Computed values

Compound	Case	Method	Remark	Result
bare Cu(111)	reaction Hf(OiPr)4 → C12H27HfO4* + H* (by C-H scission; Hf(OiPr)4 = tetraisopropoxohafnium), 1.48 nm² cell, gas at 10 Pa	transition-state theory on r²SCAN+rVV10	this method missed its lab check on sticking probabilities; with estimated vibrations	Arrhenius parameter Ea for the rate constant from the adsorbed state at 250 °C 0.90 eV; log10 of the first-order pre-exponential factor for reaction of the adsorbed species in s⁻¹ at 250 °C 11.8; decadic logarithm of the rate coefficient in s⁻¹ for reaction out of the adsorbed state at 250 °C 3.1; decadic logarithm of the reverse reaction rate constant, k in s⁻¹, at 250 °C 8.9; log10 of the reactive sticking coefficient at 250 °C 0.0
gaseous MoCp2Cl2⁻	doublet, in loosely held pieces, anion of: dichlorobis(cyclopentadienyl)molybdenum	B2GP-PLYP-D3(BJ)//ωB97X-D3(BJ)	-	quartet–doublet electronic energy gap (EQ − ED) 0.53 eV